Q: What does LAK on r²SCAN geometries give for an O atom (bonded to 3 Ga; 2.70 Å from the defect) at an O vacancy holding one H (charge +1; as H on metal; the missing O was bonded to 3 Ga; nearest metals Ga at 1.8 Å, Ga at 2.0 Å, Ga at 2.0 Å, Zn at 3.2 Å and Ga at 3.4 Å) in amorphous ternary oxide containing gallium and zinc in a mole ratio of 5 to 1 (remark: such values missed their lab check; a learned potential made the glass; includes a lasting rearrangement of the glass)?
A: The ¹⁷O quadrupolar coupling constant C_Q is 6.25 MHz.

Task: estimate the LAK on r²SCAN geometries result for an O atom (bonded to 1 Ga and 2 Zn; 2.90 Å from the defect) at an O vacancy (charge 0; the missing O was bonded to 1 Ga and 2 Zn; nearest metals Ga at 1.6 Å, Zn at 1.6 Å, Zn at 1.7 Å, Zn at 3.2 Å and Ga at 3.3 Å) in amorphous ternary oxide containing gallium and zinc in a mole ratio of 1 to 5 (remark: such values missed their lab check; a learned potential made the glass).
Answer: ¹⁷O quadrupolar coupling constant C_Q 4.12 MHz

Q: What does DFT-r2SCAN give for an O atom (bonded to 2 In and 1 Ga; 3.20 Å from the defect) at an O vacancy (charge 0; the missing O was bonded to 3 In; nearest metals In at 1.8 Å, In at 1.9 Å, In at 2.3 Å, Ga at 3.2 Å and Zn at 3.6 Å) in a-InGaZnO4 at a low density of 4.75 g/cm³ (remark: such values missed their lab check; a learned potential made the glass)?
A: The ¹⁷O quadrupolar coupling constant C_Q is 4.43 MHz and the quadrupolar asymmetry parameter η_Q is 0.81.

Task: estimate the HSE06 on r²SCAN geometries result for an O atom (bonded to 2 In and 2 Zn; 3.27 Å from the defect) at interstitial H (charge -1; as H on metal; nearest metals Zn at 1.6 Å, Ga at 1.8 Å, In at 3.0 Å, Zn at 3.5 Å and In at 3.5 Å) in amorphous mixed oxide of indium, gallium and zinc in the atomic proportions 2:1:2 (remark: such values missed their lab check; a learned potential made the glass; usually not the lowest form at this charge; includes a lasting rearrangement of the glass).
Answer: ¹⁷O quadrupolar coupling constant C_Q -1.23 MHz